Compound  System  Functional  Remark  Em of the substitutional Cu–Ru vacancy pair along [2-1-10] [eV]  Em of the substitutional Cu–Ru vacancy pair along [01-10] [eV]
Cu diffusion along the coincidence interface of Ru(0001) with Si-terminated 3C-SiC(111)  matched at 4:3 surface cells, rotated by 30°, SiC strained by 1.4% and 1.4%  RPBE  the same calculation in r2SCAN missed its lab check; an idealized interface  1.71  1.71